Simulation summary

1. Pnma LaYO3(100) on Pm-3m RuAl(110): r2SCAN+rVV10 (remark: this method missed its lab check) zero-frequency relative permittivity of the film in the normal direction 27.4
2. ML MoS2 with an YScO3(110) overlayer: r2SCAN+rVV10 (remark: this method missed its lab check) zero-frequency relative permittivity of the film in the normal direction 24.2
3. ML MoS2 with a trigonal GeO2(10-10) overlayer: r2SCAN+rVV10 (remark: this method missed its lab check) zero-frequency relative permittivity of the film in the normal direction 6.47
4. Pt(110) with a cubic La2O3(110) overlayer: r2SCAN+rVV10 (remark: this method missed its lab check) zero-frequency relative permittivity of the film in the normal direction 16.7
5. TiAl(101) with a Zr3GeO8(101) overlayer: r2SCAN+rVV10 (remark: this method missed its lab check) zero-frequency relative permittivity of the film in the normal direction 26.5
6. Fd-3m C(100) on P-6m2 WC(10-10): r2SCAN+rVV10 (remark: this method missed its lab check) zero-frequency relative permittivity of the film in the normal direction 5.80
7. ML WSe2 with a SiO2(100) (I-42d) overlayer: r2SCAN+rVV10 (remark: this method missed its lab check) zero-frequency relative permittivity of the film in the normal direction 3.81
8. R-3c Ga2O3(0001) on Im-3m Mo(111): r2SCAN+rVV10 (remark: this method missed its lab check) zero-frequency relative permittivity of the film in the normal direction 17.8
9. Fm-3m SrF2(110) on Im-3m Ta(110): r2SCAN+rVV10 (remark: this method missed its lab check) zero-frequency relative permittivity of the film in the normal direction 6.41
10. Pnma SrHfO3(101) on P63/mmc Ru(10-10): r2SCAN+rVV10 (remark: this method missed its lab check) zero-frequency relative permittivity of the film in the normal direction 27.9
11. IrO2(100) with a rhombohedral LaAlO3(10-14) (distorted by relaxation) overlayer: r2SCAN+rVV10 (remark: this method missed its lab check) zero-frequency relative permittivity of the film in the normal direction 25.1
12. FeCo(110) with an AlF3(10-14) overlayer: r2SCAN+rVV10 (remark: this method missed its lab check) zero-frequency relative permittivity of the film in the normal direction 4.99